First-principles data

RPBE gives an isolated Ti adatom at the A-type step (square microfacet) of Rh(111) (remark: the same calculation in r2SCAN+rVV10 missed its lab check on metal adatoms) a step-foot adsorption energy, E_ads = E(slab+atom) − E(slab) − E(atom) of -6.717 eV.

r2SCAN+rVV10 predicts that an isolated Pd adatom at the A-type step (square microfacet) of Ag(111) (remark: this method missed its lab check on metal adatoms) has a step-foot adsorption energy, E_ads = E(slab+atom) − E(slab) − E(atom) of -3.945 eV.

DFT-PBEsol gives a single Rh adatom at a close-packed step of Pt(100) (remark: the same calculation in r2SCAN+rVV10 missed its lab check on metal adatoms; functionals disagree on its spin) a step-foot adsorption energy, E_ads = E(slab+atom) − E(slab) − E(atom) of -5.953 eV.

RPBE predicts that a single Sb adatom at a close-packed step of Cu(100) (remark: not checked against measurements) has a step-foot adsorption energy, E_ads = E(slab+atom) − E(slab) − E(atom) of -3.304 eV.

DFT-PBEsol predicts that a single Pt adatom at a B step (with a triangular microfacet) of Au(111) (remark: the same calculation in r2SCAN+rVV10 missed its lab check on metal adatoms; the adatom is metastable, as it's lower once it enters or rearranges the surface) has a step-foot adsorption energy, E_ads = E(slab+atom) − E(slab) − E(atom) of -5.274 eV.

RPBE gives a single Al adatom at a B-type step on Al(111) with W in every other edge site (remark: the same calculation in r2SCAN+rVV10 missed its lab check on metal adatoms; the added element's arrangement is assumed) a step-foot adsorption energy, E_ads = E(slab+atom) − E(slab) − E(atom) of -3.439 eV.

DFT-PBEsol predicts that an isolated Co adatom at the A-type step (square microfacet) of Re(0001) (remark: the same calculation in r2SCAN+rVV10 missed its lab check on metal adatoms; functionals disagree on its spin) has a step-foot adsorption energy, E_ads = E(slab+atom) − E(slab) − E(atom) of -6.068 eV.